Calculated properties

AsH3 on an isolated monolayer of MoS2, 0.72 intact molecules per nm² by r2SCAN+rVV10 -> closest-contact distance between adsorbate As and surface S atoms not bonded to each other 3.50 Å, largest adsorption-induced change in As-H bond length 0.003 Å